Calculated properties

Compound, System, Theory, Remark, QCC C_Q for In-115 [MHz]
"a-InGaZnO4 (low density, 5.24 g/cc)", "In atom (bonded to 7 O at 2.11 to 2.63 Å), quenched structure 2, no defects", LAK on r²SCAN geometries, "such values missed their lab check, which had only other elements; a learned potential made the glass", 179